First-principles data

Fr2Ag3Au3S4 (#2) by hybrid DFT (HSE06) (remark: doubtful: it includes the strain energy of another functional's geometry) => mixing energy relative to FrAg3S2 and FrAu3S2 in the P-3m1 structure -11.67 meV/atom
Li2TlAsO4 (#121) by DFT (r2SCAN) => minimum optical phonon frequency ω_min at the Γ point (imaginary modes negative) 66.64 1/cm, average high-frequency dielectric constant 3.749, mean long-wavelength refractive index 1.936, birefringence (n_e − n_o) -0.018
Sr3Ga2SnPb (#44), on the lattice of Sr3Ga2SnGe by PET-OMAD-S (machine-learned potential) (remark: without LO-TO splitting) => ω_max(Γ) 269 1/cm
TaPt2S3Se3 (#156), -2.4% uniaxial strain along [1-100], other dimensions held by HSE06+D3(BJ) => DOS within ~0.2 eV of E_F 0.190 states/eV per atom, energy difference ΔE with respect to the unstrained lattice 6.535 meV/atom, uniaxial stress σ (positive in tension) -4.785 GPa
BeZnTe2 (#31) by DFT (r2SCAN) => CBM effective mass 0.39 m0
CaSiAs2 (I-42d) by DFT-PBEsol => minimum optical phonon frequency ω_min at the Γ point (imaginary modes negative) 56.50 1/cm
KAgTe (#187) by DFT-PBEsol (remark: doubtful: the gap is so narrow that the bands may be inverted) => hole effective mass m_h* harmonically averaged over directions 0.216 m0
V3SnN (Pm-3m) by GAM => cell volume per atom 13 Å^3/atom